Q: What does r2SCAN+rVV10 give for the (10-11) surface plane of VNi6Ge6 [P6/mmm] (3.8-Å-thick slab)?
A: The DOS near E_F (about ±0.2 eV) is 0.655 states/eV per atom, the spin polarisation of the electronic states near the Fermi level is 10.33 % and the max. atomic spin moment m_s is 2.540 μ_B.

Q: What does DFT-HSE06 give for Ba3Sc2NbO9 [P-3m1]?
A: The DOS near E_F (about ±0.4 eV) is 0.435 states/eV per atom.